First-principles data

When a film of orthorhombic FeAl₆(100) on tetragonal TiAlN₂(110) [rock salt (100)] is calculated with r²SCAN+rVV10, the work of separation is 1.49 J/m², the shortest distance across is 1.98 Å and the contact potential is 1.46 eV.

When P63/mmc Ti2AlN(0001) on 6H SiC(10-10) is calculated with r²SCAN+rVV10 with HSE06 band edges (remark: this method failed a lab check: a barrier's change between two metals on one substrate), the electron barrier is 1.31 eV and the hole barrier is 1.61 eV.